DFT results

Compound & System & Method & Remark & ¹¹⁵In nuclear quadrupole coupling constant (C_Q) [MHz] & EFG asymmetry parameter η \\
\hline
indium zinc oxide (amorphous, 5 In per 1 Zn) & In atom (bonded to 5 O; to 6 O without the defect; 3.64 Å from the defect) at an O vacancy holding two H (charge 0; as two H on metals; the missing O was bonded to 3 In; nearest metals In at 1.8 Å, In at 2.2 Å, In at 2.3 Å, In at 3.1 Å and In at 3.3 Å) & r²SCAN & such values missed their lab check, which had only other elements; a learned potential made the glass; includes a lasting rearrangement of the glass & 203 & 0.12 \\